Ga3In5P3Sb5 in Pm (+1.2% isotropic strain within the (100) plane) was studied in r2SCAN meta-GGA, where its total energy per atom referenced to zero strain equals 2.112 meV/atom and its ⟨σ∥⟩ (tension positive) equals 1.029 GPa.
Within DFT (PBE), Zn2AuNi2Ti in P4mm ((100) in-plane biaxial strain of -2.4%, no out-of-plane cell relaxation) (remark: doubtful) is found to have a total energy per atom referenced to zero strain of 15.53 meV/atom.